Computed values

Q: What does r2SCAN meta-GGA give for LaMnFeCrN4 (space group P1, triclinic)?
A: The V/N is 12.5 Å3/atom.